First-principles data

PET-OMAD-S (machine-learned potential) run on Hg2ZnTe3 (No. 5), neutral Zn on the Hg site, supercell size: 24 atoms, reference: pure elements finished: E_f = -0.22 eV
DFT (PBE) run on Hf2ZrTiO8 (No. 25), N substitutional on O (site 2 of 6), 1 of 16 replaced finished: cell length a = 3.970 Å, b lattice parameter = 6.418 Å, unit-cell edge length c = 9.508 Å, mean dopant-site bond length (CN = 2) = 1.969 Å, volumetric strain based on volume per atom = 0.664 %
DFT (PBE) run on MnVBi2(11-20) surface (No. 164), 4.2 Å slab finished: maximum site-projected spin moment = 3.748 Bohr magnetons
DFT (PBE) run on LaRu3SiSb(11-20) surface (No. 187), 11.5 Å slab finished: DOS near EF (about ±0.2 eV) = 0.824 states/eV per atom
DFT (PBEsol) run on orthorhombic PtSi (Pnma), (001) surface, 5.9 Å film finished: surface energy = 1.70 J m-2
DFT (PBE) run on D019 Mg0.75Cd0.25 (remark: doubtful) finished: DOS near EF (about ±0.4 eV) = 0.332 states/eV per atom
SCAN run on Nb3Mo3Al2 (No. 25) (remark: doubtful) finished: DOS near EF (about ±0.4 eV) = 0.783 states/eV per atom
DFT (PBE) run on Ta4MnS8 (P63/mmc) finished: cell length a = 6.684 Å, unit-cell edge length c = 12.46 Å
PET-OMat-S (machine-learned potential) run on ordered Ta0.5Nb0.5Te4 (No. 89) finished: bulk modulus K = 28 GPa
PBE+D3(BJ) run on CdSn5O6 (No. 25), freestanding sheet, layer count 1 (remark: doubtful) finished: ionization potential (IP) = 4.77 eV
optB88-vdW run on δ-titanium dihydride(111) surface, 23.0 Å slab (remark: doubtful: it includes the strain energy of another functional's geometry) finished: surface energy = 1.49 J m-2
DFT (PBE) run on germanium monoselenide, Al substitutional on Ge in a sheet, biaxially strained in plane by +0.75%, doped at 1 in 16 finished: theoretical largest eigenvalue gap in the neighborhood of the Fermi level = 0.404 eV, theoretical energy gap between occupied and unoccupied states = 0.000 eV
DFT (PBEsol) run on ordered Hf0.5Ti0.5N(11-20) surface (No. 187), 9.1 Å slab finished: DOS near EF (about ±0.2 eV) = 0.587 states/eV per atom
DFT (PBE) run on ZrTi3VN5(110) surface (No. 107), 4.3 Å slab finished: electron work function = 2.71 eV
PBE+D3 run on PbSiC2(11-20) surface (No. 160), 8.5 Å slab (remark: doubtful: it includes the strain energy of another functional's geometry) finished: surface energy = 1.36 J m-2
SevenNet-l3i5+D3(BJ) (machine-learned potential) run on beta-MgCl2 (P-3m1), sheet, 4 layers finished: cleavage energy = 0.20 J m-2